r2SCAN gives NbNi2Zn in P4/mmm a ρλ along the worst axis of 13.4 ×10⁻¹⁶ Ω m².